Computed values

1. Hf15CdSi16 (space group Cm, #8): r²SCAN K0 152 GPa
2. Zr3Ir5Be2 (space group P4/mbm, #127): r²SCAN K0 234 GPa
3. Ag3NbTe2Se2 (space group Cmm2, #35): r2SCAN+rVV10 K0 25 GPa
4. Ag2PS3 (space group P21/c): r2SCAN+rVV10 K0 43 GPa
5. HfPtSi (space group Pnma, #62): DFT-LDA K0 219 GPa
6. U3Ge (space group Pm-3m, #221): r²SCAN K0 136 GPa
7. CrVO4-type VPO4 (space group Cmcm): r2SCAN+U K0 119 GPa
8. Hf2BBi (space group P6_3/mmc, #194): r²SCAN K0 118 GPa
9. AgSn2Sb3 (space group Cc, #9): r²SCAN K0 44 GPa
10. L12 YPt3: r²SCAN K0 186 GPa
11. Sc2AlHf2N3 (space group P6_3/mmc, #194): r²SCAN K0 183 GPa
12. CsRh2As2 (space group I4/mmm, #139): r²SCAN K0 52 GPa